{"formula": "LiNiF4", "sg": "Cmm2", "xc": "r²SCAN+U", "cell volume per atom [Å3/atom]": 10.2}